isolated Li⁰–Sr⁰ atom pair, lowest-energy state found, classical scattering from the repulsive branch, as a function of c.m. collision energy | scalar-relativistic PBE0 (remark: not checked against measurements) | momentum-transfer cross section (at 100 eV): 2.15 Å² | momentum-transfer cross section (at 300 eV): 1.04 Å² | momentum-transfer cross section (at 1000 eV): 0.420 Å² | momentum-transfer cross section (at 3000 eV): 0.152 Å²